Simulation summary

Formula  Symmetry  System  Method  Remark  Result  expt.
MnSe (manganese selenide)  R-3m  -  GGA-PBEsol  -  maximum local spin moment 4.277 Bohr magnetons  -
2H graphite (carbon)  -  neutral vacancy (V(C)) (site 2 of 2), 36-atom simulation cell  r²SCAN  -  maximum local spin moment 0.236 Bohr magnetons  -
perovskite calcium manganite  Pnma  -  r²SCAN  not the ground state  maximum local spin moment 2.831 Bohr magnetons  ordered moment 2.6 μB (perovskite, for Mn, neutron diffraction)
NbZr2VO8  I-4  -  r²SCAN  -  maximum local spin moment 1.489 Bohr magnetons  -
VZnF5  C2/c  -  SCAN  -  maximum local spin moment 1.831 Bohr magnetons  -
In4FeMnO8  F-43m  -  GGA-PBE  not the ground state  maximum local spin moment 4.544 Bohr magnetons  -
NbTaAl2O8  Cm  neutral aluminum vacancy (V(Al)) (site 1 of 2), 36-atom simulation cell  GGA-PBEsol  -  maximum local spin moment 0.449 Bohr magnetons  -
FeCr3Co2O8  R-3m  -  GGA-PBE  not the ground state  maximum local spin moment 2.832 Bohr magnetons; ΔH_mix relative to CoFe2O4 (Fd-3m) and CoCr2O4 (Fd-3m) 6.282 meV atom⁻¹  -
Co4Mo3VSi4  P-43m  -  GGA-PBE  -  maximum local spin moment 0.506 Bohr magnetons; ΔH_mix relative to VCoSi (F-43m) and MoCoSi (F-43m) -1.652 meV atom⁻¹  -
NiVSi  F-43m  -  r²SCAN  -  maximum local spin moment 0.910 Bohr magnetons  -
wurtzite magnesium telluride  -  neutral magnesium vacancy (V(Mg)), 36-atom simulation cell  PBE+D3(BJ)  -  maximum local spin moment 0.365 Bohr magnetons  -
HgMn2S3  Imm2  -  revPBE  -  maximum local spin moment 4.531 Bohr magnetons  -
K2MgMnF6  C2/m  (110) surface, 12.4 Å film  GGA-PBE  -  maximum local spin moment 4.138 Bohr magnetons  -
Mn2P2SeS5  -  isolated sheet  GGA-PBE  not the ground state  maximum local spin moment 4.056 Bohr magnetons  -
CrF3 (chromium(III) fluoride)  R-3c  -  HSE  -  maximum local spin moment 2.887 Bohr magnetons  ordered moment 3 μB (rhombohedral VF3 type, for Cr, neutron diffraction)
MnMgGe  -  slab cut parallel to the (001) plane, roughly 13 Å in thickness, outermost Mg sites occupied by Al  GGA-PBE  -  maximum local spin moment 2.155 Bohr magnetons  -